Calculated properties

## SiCO₄ (P1, triclinic)
WC results
remark: doubtful: it includes the strain energy of another functional's geometry
mixing energy relative to SiO₂ and CO₂ in the P1 structure: 27.70 meV per atom